Calculated properties

formula	space group	system	theory	remark	result
α-Al2O3	R-3c	Ga on Al's site, charge -1, spin 1/2, about C3 symmetry, nucleus: O with 4 Al at 1.82 to 2.03 Å, 4.2 Å from the atom with the most spin, mean of 3 alike	PBEsol on HSE06 geometries	this charge is never the stable one	¹⁷O isotropic hyperfine coupling constant -14.5 MHz; axial component of the ¹⁷O hyperfine tensor, (A∥ − A_iso)/2 -0.66 MHz; local spin population from Voronoi analysis 0.006 electrons
low-cristobalite SiO2(101) with 4.9 Cl per nm²	-	etch step (*O)3SiCl + H2O(g) → (*O)3Si(OH) + HCl(g) (H2O replacing Cl), 1.63 nm² slab cell	r²SCAN+rVV10	-	interatomic Si-O distance in the activated complex (bond made by the reaction) 1.74 angstrom; interatomic Cl-H distance in the activated complex (bond made by the reaction) 1.79 angstrom; r(O-H) at the TS, bond broken 1.05 angstrom; r(Si-Cl) at the TS, bond broken 2.54 angstrom; lower bound on the imaginary frequency of the first-order saddle point 257 cm⁻¹
amorphous ternary oxide containing indium and zinc in a mole ratio of 1 to 5	-	H atom (neighbours In at 1.82 Å (which has 4 O), In at 2.29 Å (4 O); nearest O at 2.79 and 2.90 Å) at an O vacancy holding one H (charge +1; as H on metal; the missing O was bonded to 3 In; nearest metals In at 2.1 Å, In at 2.2 Å, In at 2.9 Å, In at 3.5 Å and Zn at 3.6 Å)	LAK on r²SCAN geometries	such values missed their lab check, which had only other elements; a learned potential made the glass	nuclear quadrupole coupling constant C_Q of ²H 0.053 MHz; ηQ 0.17
beta-gallia	-	Cu atom occupying a Ga lattice site, 4i Wyckoff site, 6 O neighbours, mean distance 2.00 Å	r2SCAN	-	Bader charge on Cu for defect charge state q = 0 1.51 e; Bader charge on Cu for defect charge state q = -1 1.26 e